formula & case & theory & remark & quadrupole coupling constant C_Q of ¹¹⁵In [MHz] & quadrupolar asymmetry \\
\hline
a-InGaZnO$_{4}$ at a low density of 5.53 g/cm³ & In atom (with a share of the trapped electrons; neighbours O at 2.14, 2.18 and 2.22 Å; nearest metal In at 3.05 Å; 4.12 Å from the defect) at interstitial H (charge -1; as a hydroxyl; nearest metals Ga at 2.4 Å, Ga at 2.5 Å, Zn at 2.5 Å, Zn at 2.7 Å and In at 2.9 Å) & LAK on r²SCAN geometries & such values missed their lab check, which had only other elements; a learned potential made the glass; metals trap two of the electrons, and in HSE06 such forms are almost never as stable as charge +1; includes a lasting rearrangement of the glass & -193 & 0.52 \\